Calculated properties

formula	symmetry	case	functional	remark	result
ZrRu2	P6_3/mmc	r2SCAN-optimized geometry	PBEsol	-	ρ₀λ product along a (constant mean free path approximation) 16.6 ×10⁻¹⁶ Ω m²; ρ₀λ product along c (constant mean free path approximation) 11.8 ×10⁻¹⁶ Ω m²; ρλ (constant λ, from direction-averaged σ) 14.6 ×10⁻¹⁶ Ω m²
LiRuIn2	Fm-3m	-	r²SCAN with spin–orbit coupling	not checked against measurements	ρ₀λ product (constant mean free path approximation) 10.0 ×10⁻¹⁶ Ω m²
Li2Tl	Cmcm	geometry optimized at the r²SCAN level, axis convention a < c < b	HSE06	-	ρ₀λ product along a (constant mean free path approximation) 15.1 ×10⁻¹⁶ Ω m²; ρ₀λ product along b (constant mean free path approximation) 20.0 ×10⁻¹⁶ Ω m²; ρ₀λ product along c (constant mean free path approximation) 11.3 ×10⁻¹⁶ Ω m²; ρλ (constant λ, from direction-averaged σ) 14.7 ×10⁻¹⁶ Ω m²
Heusler Pd2ZrAl	-	r2SCAN-optimized geometry	PBEsol	the lattice has imaginary phonons at 295 K in one or more functionals	ρ₀λ product (constant mean free path approximation) 11.0 ×10⁻¹⁶ Ω m²
Zr5AlPb3	P6_3/mcm	r2SCAN-optimized geometry	r²SCAN with spin–orbit coupling	-	ρ₀λ product along a (constant mean free path approximation) 41.9 ×10⁻¹⁶ Ω m²; ρ₀λ product along c (constant mean free path approximation) 14.1 ×10⁻¹⁶ Ω m²; ρλ (constant λ, from direction-averaged σ) 25.3 ×10⁻¹⁶ Ω m²
TlCu4S3	P4/mmm	r2SCAN-optimized geometry	r2SCAN	-	ρ₀λ product along a (constant mean free path approximation) 21.5 ×10⁻¹⁶ Ω m²; ρ₀λ product along c (constant mean free path approximation) 80.4 ×10⁻¹⁶ Ω m²; ρλ (constant λ, from direction-averaged σ) 28.4 ×10⁻¹⁶ Ω m²
La3In4Ge	I4/mcm	r2SCAN-optimized geometry	r2SCAN	-	ρ₀λ product along a (constant mean free path approximation) 30.5 ×10⁻¹⁶ Ω m²; ρ₀λ product along c (constant mean free path approximation) 28.7 ×10⁻¹⁶ Ω m²; ρλ (constant λ, from direction-averaged σ) 29.9 ×10⁻¹⁶ Ω m²
BaRh2P2	I4/mmm	r2SCAN structure	r2SCAN	-	ρ₀λ product along a (constant mean free path approximation) 12.1 ×10⁻¹⁶ Ω m²; ρ₀λ product along c (constant mean free path approximation) 18.4 ×10⁻¹⁶ Ω m²; ρλ (constant λ, from direction-averaged σ) 13.6 ×10⁻¹⁶ Ω m²